Computed values

With PBEsol, we obtain for AgCu2Se4Sn in I-42m a heat of formation of -0.2 eV per atom.

With PBEsol, we obtain for CdO6Zn5 in P3m1 a heat of formation of -1.4 eV per atom.

With PET-MAD-S 1.6 (machine-learned potential), we obtain for Pb3S2SeSnTe in I4mm a heat of formation of -0.6 eV per atom.

With PET-OMat-S (machine-learned potential), we obtain for Ba2Ga3Pd in Fmmm a heat of formation of -0.5 eV per atom.

Calculations on BrNiSe in C2/m with rev-vdW-DF2 yield a heat of formation of -0.4 eV per atom.

Calculations on CoHg3Ti4 in P4/mmm with r2SCAN yield a heat of formation of -0.2 eV per atom.

Calculations on CaInAlF6 in P312 with PBEsol yield a heat of formation of -3.2 eV per atom.

Calculations on antifluorite Be2Si with HSE06 yield a heat of formation of 0.2 eV per atom.

Calculations on ErN4Ti3 in P63/mmc with MACE-MPA-0 (machine-learned potential) yield a heat of formation of -1.7 eV per atom.

With PET-OMat-S (machine-learned potential), we obtain for Ca8Zn6CdGa in Cmmm a heat of formation of -0.3 eV per atom.

With r²SCAN+rVV10, we obtain for F6Ni2Pb in P-31m (remark: doubtful: it includes the strain energy of another functional's geometry) a heat of formation of -2.4 eV per atom.

Calculations on Al4Cu3Ir in P4/mmm with optB88-vdW (remark: doubtful: it includes the strain energy of another functional's geometry) yield a heat of formation of -0.4 eV per atom.

With PBEsol, we obtain for SiTa6W in Pm-3 a heat of formation of -0.2 eV per atom.

With r²SCAN-L, we obtain for S2Te in P212121 (remark: doubtful: it includes the strain energy of another functional's geometry) a heat of formation of 0.1 eV per atom.

With PBEsol, we obtain for GaSb2Se in C2/m a heat of formation of -0.2 eV per atom.

Calculations on MoO12Y6 in R-3 with r2SCAN yield a heat of formation of -3.6 eV per atom.

Calculations on Ag4AlSc5 in P4/mmm with MACE-MPA-0 (machine-learned potential) yield a heat of formation of -0.3 eV per atom.

With r2SCAN, we obtain for Co2MoNiSi5 in Cm a heat of formation of -0.4 eV per atom.

Calculations on MnRh3Sc2 in P-3m1 with r2SCAN yield a heat of formation of -0.9 eV per atom.

Calculations on Al5Co2Ir2Ni in P1 (P1 order) with PBEsol yield a heat of formation of -0.7 eV per atom.

With r2SCAN, we obtain for La3Mn2N3P2 in I4/mmm a heat of formation of -1.3 eV per atom.

With GAM, we obtain for InSb4ScY2 in I-4m2 (remark: doubtful: it includes the strain energy of another functional's geometry) a heat of formation of -0.2 eV per atom.

With MACE-MPA-0 (machine-learned potential), we obtain for MgSiS3 in C2/c a heat of formation of -0.9 eV per atom.

With PBEsol, we obtain for Co5Al3 in Cmmm a heat of formation of -0.4 eV per atom.

With PBEsol, we obtain for Zr2FeRh in Fm-3m a heat of formation of -0.5 eV per atom.

With HSE06, we obtain for C4Fe4U in I4/m (remark: doubtful: it includes the strain energy of another functional's geometry) a heat of formation of 0.4 eV per atom.

With mBEEF, we obtain for Ir2Sb2TaY in Pmn21 (remark: doubtful: it includes the strain energy of another functional's geometry) a heat of formation of -0.9 eV per atom.

Calculations on CuDyPb in P63mc with PET-OMat-S (machine-learned potential) yield a heat of formation of -0.4 eV per atom.

Calculations on In2Ga3P4Sb in Cm with PBEsol yield a heat of formation of -0.2 eV per atom.

Calculations on SbZn2Zr in I-4m2 with LDA (remark: doubtful: it includes the strain energy of another functional's geometry) yield a heat of formation of -0.4 eV per atom.

With MACE-MPA-0 (machine-learned potential), we obtain for Sr3Pb2O7 in I4/mmm a heat of formation of -2.0 eV per atom.

Calculations on CdNi2 in Pnma with r²SCAN+rVV10 yield a heat of formation of 0.1 eV per atom.